HISS run on vacant O site near the boundary between non-crystalline Al₂O₃ and non-crystalline InGaZnO₄, z = 6.6 Å into a-InGaZnO₄ (z = 0 at interface 2), bonding neighbors: 2 Ga, 1 In, 1 Zn (remark: one site in one model; a metastable level in HSE06; the glass itself may hold the carrier; includes a wider rearrangement of the stack; not converged with the cell's size; the same calculation in HSE06 missed its lab check) finished: transition level above valence band of amorphous InGaZnO4 (+1/0) = 2.84 eV
transition-state theory on optB88-vdW//r²SCAN+rVV10 run on clean Ru(0001) surface, reaction [C2H2N3]H* + Hf(NMe2)4 → [C2H2N3]Hf(NMe2)3* + HNMe2 (Hf(NMe2)4 = tetrakis(dimethylamido)hafnium) at a full inhibitor layer of 1,2,4-triazole (bound by triazole → C2H3N3*; 3.8 per nm²), less one molecule per cell,, 1.57 nm² surface unit cell, gas-phase pressure of 10 Pa (remark: not checked against measurements; from a constrained structure, not a true saddle; the separated products may be too high; the top may be a constrained point on the way into the layer; with estimated vibrations) finished: log10 of the net rate per site in s⁻¹, ignoring competing reactions (150 °C) = 4.1, log10 of the net rate per site in s⁻¹, ignoring competing reactions (250 °C) = 2.9, log10 of the net rate per site in s⁻¹, ignoring competing reactions (350 °C) = 1.5
LAK on r²SCAN geometries run on amorphous InGaZnO4 of low density (4.75 g/cm³), O atom (bonded to 2 In and 1 Zn; 2.89 Å from the defect) at interstitial H (charge -1; as H on metal; nearest metals Ga at 1.7 Å, Zn at 1.7 Å, Zn at 3.4 Å, In at 3.6 Å and Zn at 3.6 Å) (remark: such values missed their lab check; a learned potential made the glass; usually not the lowest form at this charge) finished: quadrupole coupling C_Q of ¹⁷O = 3.23 MHz
RPBE//rev-vdW-DF2 run on the reaction Ta(NH)Cl* → Ta(HCl)N* on N-terminated ε-TaN(10-11) (remark: only an estimate, as no saddle converged) finished: activation barrier from the adsorbed reactant = 2.79 eV